DFT results

Q: What does r2SCAN give for a selenium atom occupying an oxygen lattice site (SeO) in β-gallium sesquioxide (C2/m) (on the O site with 3 Ga neighbours at a mean 1.91 Å, net spin 0 μB at charge +2 and 1 μB at charge +1) (remark: one charge is never the lowest (negative U))?
A: The mass-weighted displacement ΔQ between the charge states (+2/+1) is 4.94 amu^½ Å and the largest displacement of an atom between the charge states (+2/+1) is 0.66 Å.

Q: What does HSE06+D3(BJ) give for an O vacancy near the interface of amorphous HfO2 on monolayer MoS2 (4.2 Å into the amorphous HfO2 from interface 1, at a site bonded to 3 Hf) (remark: one site in one model; one charge is only metastable; a lower structure may be missing; this method missed its lab check; includes rebonding)?
A: The mass-weighted displacement ΔQ between the charge states (+2/+1) is 10.4 amu^½ Å.

Q: What does HSE06 give for the fluorine–barium complex (FO–BaHf) in monoclinic hafnium(IV) oxide (on the O site with 3 Hf neighbours at a mean 2.08 Å, net spin 1 μB at charge -2 and 0 μB at charge -3) (remark: it has rearranged away from the named sites; one charge is never the lowest (negative U))?
A: The mass-weighted displacement ΔQ between the charge states (-2/-3) is 2.37 amu^½ Å and the largest displacement of an atom between the charge states (-2/-3) is 0.12 Å.

Q: What does HSE06 give for the platinum–carbon complex (PtSi–CSi) in Si (elemental silicon) (net spin 0 μB at charge 0 and 1 μB at charge -1)?
A: The mass-weighted displacement ΔQ between the charge states (0/-1) is 1.41 amu^½ Å and the largest displacement of an atom between the charge states (0/-1) is 0.08 Å.

Task: estimate the r2SCAN result for the hydrogen–silicon complex (Hᵢ–Si_Al) in α-aluminum(III) oxide (net spin 1 μB at charge -1 and 0 μB at charge -2, in a metastable form at charge -1) (remark: it has rearranged away from the named sites).
Answer: mass-weighted displacement ΔQ between the charge states (-1/-2) 2.14 amu^½ Å and largest displacement of an atom between the charge states (-1/-2) 0.29 Å

Task: estimate the DD-r2SCAN result for a molybdenum atom occupying a gallium lattice site (MoGa) in GaAs (gallium monoarsenide) (net spin 1 μB at charge 0 and 0 μB at charge -1) (remark: the spin is unsure).
Answer: mass-weighted displacement ΔQ between the charge states (0/-1) 1.03 amu^½ Å and largest displacement of an atom between the charge states (0/-1) 0.04 Å

Task: estimate the HSE06 result for the scandium–phosphorus complex (ScGa–PN) in GaN (gallium mononitride) (net spin 1 μB at charge +1 and 0 μB at charge 0) (remark: the pair isn't bound at some charges).
Answer: mass-weighted displacement ΔQ between the charge states (+1/0) 1.56 amu^½ Å and largest displacement of an atom between the charge states (+1/0) 0.10 Å

Q: What does HISS give for a complex of a vacant carbon site and a vanadium atom occupying a silicon lattice site in 4H-carborundum (on the hexagonal site of C and the hexagonal site of Si, net spin 1 μB at charge 0 and 0 μB at charge -1) (remark: the spin is unsure)?
A: The mass-weighted displacement ΔQ between the charge states (0/-1) is 1.65 amu^½ Å and the largest displacement of an atom between the charge states (0/-1) is 0.14 Å.